We ran ωB97M-V/SMD//B3LYP-D4 with 12 explicit outer waters on the dissociation of aqueous [RuF₃(H₂O)₃] into H⁺ and [RuF₃(OH)(H₂O)₂]⁻ (remark: this method missed its lab check; the method's mean absolute error on like measurements is 1.6 log units) and found that its pK_a at 25 °C is 6.4 and its Δ_rG° at 25 °C is 36.8 kJ mol⁻¹.